DFT results

We ran r2SCAN with HSE06 band edges on ZrZn on CdS(0001) (remark: this method failed its lab check) and found that its Φ_Bn is -0.21 eV and its Φ_Bp is 2.38 eV.
We ran r2SCAN+rVV10 on PrMg₂(111)/Ta₂AlC(0001) and found that its interface separation energy is 3.13 J m⁻², its shortest film–substrate distance is 2.97 Å and its work function difference (PrMg₂ minus Ta₂AlC) is -1.28 eV.
We ran r²SCAN on the a-Hf₀.₉Al₀.₁O₁.₁₉N₀.₅₁/1L MoS₂ interface (remark: a learned potential made the glass; this method failed its lab check) and found that its insulator mass density ρ is 9.011 g/cc and its ion-clamped dielectric constant of the insulator is 4.977.
We ran r2SCAN+rVV10 on 1L-Mo₀.₂₅W₀.₇₅Se₂/1L-HfNCl and found that its binding energy per unit area is 14.75 meV/Å^2, its van der Waals gap is 3.497 Å and its interlayer dipole step is 0.074 eV.
When a film of crystalline IrW on a-HfSiO₄ is calculated with r²SCAN (remark: a learned potential made the glass; this method failed its lab check), the effective work function (EWF) is 4.777 eV.
When crystalline Ag3Ni on amorphous ZrO2 is calculated with r2SCAN with HSE06 band edges (remark: a learned potential made the glass; doubtful), the Φ_Bp is 3.63 eV.
We ran r2SCAN+rVV10 with HSE06 band edges on a LaOS(111)/InGaP₂(100) [zincblende (110)] heterostructure and found that its valence band offset (LaOS relative to InGaP₂) is 0.23 eV and its conduction band offset (LaOS relative to InGaP₂) is 0.97 eV.
We ran r2SCAN+rVV10 on rock-salt NbN(100)/cubic C(100) (remark: this method failed a lab check: work of separation) and found that its interface separation energy is 2.95 J m⁻².
We ran r2SCAN+rVV10 with HSE06 band edges on a CaS(100)/SrWO₄(001) heterostructure and found that its valence band offset (CaS relative to SrWO₄) is 3.09 eV and its conduction band offset (CaS relative to SrWO₄) is 0.53 eV.
When Au(001) on top of MgWO₄(−111) is calculated with r2SCAN+rVV10 (remark: this method failed a lab check: a work of adhesion's change between two substrates), the work of interfacial separation per unit area is 0.55 J m⁻², the adhesion work (no more than twice the surface energy of the metal) is 0.55 J m⁻² and the θ_c is 127 degrees.
We ran r2SCAN with HSE06 band edges on a film of crystalline Pt₃Ir on a-Al₂O₃, with 7 O/nm² at the interface (remark: a learned potential made the glass; doubtful) and found that its Φ_Bp is 1.73 eV.
When Ta₂N(10-10)/Sb₂S₃(100) is calculated with r2SCAN+rVV10 (remark: this method failed a lab check: work of separation), the interface separation energy is 2.47 J m⁻².
We ran r2SCAN+rVV10 with HSE06 band edges on the Cr₃C(010)/hexagonal MoTe₂(0001) interface (remark: this method failed a lab check: a barrier's change between two metals on one substrate) and found that its Φ_Bn is 0.58 eV and its Φ_Bp is 0.63 eV.
When the ErSi/AlGaN₂(0001) interface is calculated with r2SCAN with HSE06 band edges (remark: this method failed its lab check; 4f levels left out), the Φ_Bn is 0.86 eV and the Φ_Bp is 3.33 eV.
We ran r2SCAN+rVV10 on Bi(0001) on Ta2C(01−11) (anti-CdI2 structure) and found that its work of interfacial separation per unit area is 1.33 J m⁻², its adhesion work (no more than twice the surface energy of the metal) is 0.62 J m⁻², its θ_c is 0 degrees and its interlayer distance at the interface is 2.40 Å.
We ran HSE06 with r2SCAN's spin-orbit shift on 1L-MoTeS/1L-WTeSe and found that its computed bandgap of WTeSe is 1.493 eV and its computed bandgap of MoTeS is 1.490 eV.
When the a-BaSiO₃/SiGe interface is calculated with r²SCAN (remark: a learned potential made the glass; this method failed its lab check), the insulator mass density ρ is 3.955 g/cc and the ion-clamped dielectric constant of the insulator is 2.656.
We ran r2SCAN+rVV10 with HSE06 band edges on Cmcm MgTi2O5(001) on Pnma MoO3(100) and found that its valence band offset (MgTi₂O₅ relative to MoO₃) is 2.29 eV and its conduction band offset (MgTi₂O₅ relative to MoO₃) is 3.54 eV.
When the Y₃Ge₅(010)/Ta₂O₅(100) interface is calculated with r2SCAN+rVV10 with HSE06 band edges (remark: this method failed a lab check: a barrier's change between two metals on one substrate), the Φ_Bn is 0.35 eV and the Φ_Bp is 4.34 eV.
When InAs/Al0.5625Ga0.4375As0.125Sb0.875 on InAs(110) is calculated with HSE06 with spin–orbit coupling, the conduction band offset (Al₀.₅₆₂₅Ga₀.₄₃₇₅As₀.₁₂₅Sb₀.₈₇₅ relative to InAs) is 1.317 eV, the valence band offset (InAs relative to Al₀.₅₆₂₅Ga₀.₄₃₇₅As₀.₁₂₅Sb₀.₈₇₅) is -0.335 eV, the computed bandgap of InAs is 0.300 eV and the computed bandgap of Al₀.₅₆₂₅Ga₀.₄₃₇₅As₀.₁₂₅Sb₀.₈₇₅ is 1.282 eV.
We ran r2SCAN+rVV10 with HSE06 band edges on an AgAlTe₂(101)/Ba₂Bi₂O₅(10-1) heterostructure and found that its valence band offset (AgAlTe₂ relative to Ba₂Bi₂O₅) is 0.19 eV and its conduction band offset (AgAlTe₂ relative to Ba₂Bi₂O₅) is -0.57 eV.
We ran r²SCAN on the Ti/InGaAs₂(001) interface and found that its interfacial energy is -0.89 J m⁻².
When HfSiS(001)/polar orthorhombic ZrO₂(100) is calculated with r2SCAN+rVV10, the shortest film–substrate distance is 2.17 Å and the dipole potential step across the interface is 0.63 eV.
We ran r2SCAN+rVV10 on two-layer CaCl₂(H₂O)₂ (remark: this method failed a lab check: normal stiffness) and found that its normal traction–separation stiffness is 94.7 GPa/nm.